barium tetratitanate in Pmmn, oxygen-site vacancy, 4e site (0.25, 0.6, 0.94)
functional: r2SCAN with HSE06 band edges
remark: further charges may be stable
unpaired electrons (charge +2): 0.00
unpaired electrons (charge +1): 1